the study of a defect (r2SCAN, against HSE06's band edges) run on tetragonal HfGeO4 (hafnium germanate) [I41/a, no. 88], Ta_Hf defect finished: defect's formation energy in mid-gap, under the growth that favours it = 0.47 eV